DFT results

AM05 gives BaH6Te (C2) a hole mass (harmonic mean over directions) of 0.986 m_e.